DFT results

HSE06@PBE predicts that wurtzite MgTe (10-10) (d_slab = 7.9 Å) has a CBM depth below vacuum of 3.07 eV. PBEsol+D3 gives MgCd3S2Se2 (010) in Cm (d_slab = 10.5 Å) a CBM depth below vacuum of 4.28 eV. PBE gives rocksalt NaCl (110) in Fm-3m (d_slab = 4.0 Å) a CBM depth below vacuum of 1.99 eV. Experiment gives NaCl (Fm-3m) an electron affinity of 0.5 eV. PBEsol gives CsI (110) in Fm-3m (d_slab = 13.9 Å) a CBM depth below vacuum of 1.64 eV. In the lab, CsI (Pm-3m) shows an electron affinity of 0.1 eV. PBEsol gives the (110) surface of BeTe in F-43m (13.9 Å film) a CBM depth below vacuum of 3.85 eV. HSEsol predicts that a thin (0001)-oriented layer of AgCu3O2 (about 12 Å thick, orientation given in the ordered crystal's axes, with sulfur in place of the outermost oxygen) has a CBM depth below vacuum of 4.12 eV. LDA gives a sheet of PbTiBr6 in R3 (4 layers) (remark: doubtful) a CBM depth below vacuum of 5.70 eV. PBE+D3(BJ) gives an ultrathin sheet of 1T-HfS2 in P-3m1 (5 monolayers) a CBM depth below vacuum of 5.23 eV.